Simulation summary

wurtzite gallium mononitride (P6_3mc, No. 186), tin dopant on a gallium site paired with a boron dopant on a gallium site, q = +1 by r²SCAN (remark: such values missed their lab check, which had only other elements) => initial-state Ga 2p core-level binding energy shift relative to the pristine crystal for an atom 2.7 Å from the defect center 0.54 eV, initial-state chemical shift of the Ga 2p binding energy with respect to the defect-free host, averaged over 2 atoms located 3.5 Å from the center of the defect 0.37 eV, initial-state chemical shift of the Ga 2p binding energy with respect to the defect-free host, averaged over 4 atoms located 4.1 Å from the center of the defect 0.35 eV, initial-state Ga 2p core-level binding energy shift relative to the pristine crystal for an atom 4.6 Å from the defect center 0.33 eV